Computed values

r²SCAN predicts that TiTa4Ir5 (space group P4/mmm, no. 123) has a bare intraband plasma frequency ħω_p of 6.39 eV, a lowest unscreened intraband plasma energy over electric-field directions of 5.45 eV, a lowest plasmon energy ħω_pl of 14.55 eV, a solar absorptivity of the opaque material of 41 %, a luminous transmittance T_lum for a 10 nm thin film of 18 % and a spectral width of the hyperbolic regime of 0.00 eV.
r²SCAN gives CaHfAs2 (space group R-3m, no. 166) a bare intraband plasma frequency ħω_p of 2.04 eV, a lowest unscreened intraband plasma energy over electric-field directions of 1.73 eV, a lowest plasmon energy ħω_pl of 17.21 eV, a solar absorptivity of the opaque material of 58 %, a luminous transmittance T_lum for a 10 nm thin film of 35 % and a spectral width of the hyperbolic regime of 0.00 eV.
r²SCAN gives Pd6AuIn2 (space group C2/m, no. 12) a bare intraband plasma frequency ħω_p of 5.80 eV, a lowest unscreened intraband plasma energy over electric-field directions of 5.51 eV, a plasmonic quality factor −ε1/ε2 at 633 nm of 0.60, a solar absorptivity of the opaque material of 33 %, a luminous transmittance T_lum for a 10 nm thin film of 32 % and a spectral width of the hyperbolic regime of 0.00 eV.
r²SCAN predicts that La5Sc2Mg (space group I4mm, no. 107) has a bare intraband plasma frequency ħω_p of 2.49 eV, a lowest plasmon energy ħω_pl of 10.62 eV, a plasmonic quality factor −ε1/ε2 at 633 nm of 0.69, a solar absorptivity of the opaque material of 29 %, a luminous transmittance T_lum for a 10 nm thin film of 21 % and a spectral width of the hyperbolic regime of 0.00 eV.
r²SCAN gives Mg5PtAu6 (space group Immm, no. 71) a bare intraband plasma frequency ħω_p of 6.33 eV, a lowest unscreened intraband plasma energy over electric-field directions of 5.90 eV, a plasmonic quality factor −ε1/ε2 at 633 nm of 1.0, a solar absorptivity of the opaque material of 22 %, a luminous transmittance T_lum for a 10 nm thin film of 25 % and a spectral width of the hyperbolic regime of 0.00 eV.
r²SCAN predicts that Sc5Cu2Bi (space group I4/mcm) has a bare intraband plasma frequency ħω_p of 1.92 eV, a lowest unscreened intraband plasma energy over electric-field directions of 1.64 eV, a lowest plasmon energy ħω_pl of 13.58 eV, a plasmonic quality factor −ε1/ε2 at 633 nm of 0.11, a solar absorptivity of the opaque material of 48 % and a luminous transmittance T_lum for a 10 nm thin film of 42 %.
r²SCAN predicts that Sc2Zr3Ru2 (space group C2/m, no. 12) has a bare intraband plasma frequency ħω_p of 2.68 eV, a lowest unscreened intraband plasma energy over electric-field directions of 1.95 eV, a lowest plasmon energy ħω_pl of 15.86 eV, a solar absorptivity of the opaque material of 43 %, a luminous transmittance T_lum for a 10 nm thin film of 24 % and a spectral width of the hyperbolic regime of 0.00 eV.
r²SCAN gives Y2Ga3Ge2 (space group C2/m, no. 12) a bare intraband plasma frequency ħω_p of 4.61 eV, a lowest unscreened intraband plasma energy over electric-field directions of 4.18 eV, a lowest plasmon energy ħω_pl of 14.72 eV, a plasmonic quality factor −ε1/ε2 at 633 nm of 0.12, a solar absorptivity of the opaque material of 36 % and a luminous transmittance T_lum for a 10 nm thin film of 15 %.
r²SCAN gives ScPdZn (space group I4mm, no. 107) a bare intraband plasma frequency ħω_p of 3.99 eV, a lowest unscreened intraband plasma energy over electric-field directions of 2.83 eV, a lowest plasmon energy ħω_pl of 12.27 eV, an interband absorption edge of 0.37 eV, a solar absorptivity of the opaque material of 52 % and a luminous transmittance T_lum for a 10 nm thin film of 29 %.
r²SCAN predicts that La2Pt3CuSi4 (space group P-4m2) has a bare intraband plasma frequency ħω_p of 4.71 eV, a lowest unscreened intraband plasma energy over electric-field directions of 3.34 eV, a lowest plasmon energy ħω_pl of 15.69 eV, a solar absorptivity of the opaque material of 44 %, a luminous transmittance T_lum for a 10 nm thin film of 36 % and a spectral width of the hyperbolic regime of 0.00 eV.
r²SCAN+rVV10 predicts that NbBi2 (space group I4/mcm, no. 140) has a bare intraband plasma frequency ħω_p of 3.84 eV, a lowest unscreened intraband plasma energy over electric-field directions of 3.22 eV, a lowest plasmon energy ħω_pl of 17.24 eV, a solar absorptivity of the opaque material of 42 %, a luminous transmittance T_lum for a 10 nm thin film of 18 % and a spectral width of the hyperbolic regime of 0.00 eV.
r²SCAN predicts that CaPtZn (space group Cmcm, no. 63) has a bare intraband plasma frequency ħω_p of 4.81 eV, a lowest unscreened intraband plasma energy over electric-field directions of 3.14 eV, a lowest plasmon energy ħω_pl of 7.93 eV, a plasmonic quality factor −ε1/ε2 at 633 nm of 0.81, a solar absorptivity of the opaque material of 37 % and a luminous transmittance T_lum for a 10 nm thin film of 44 %.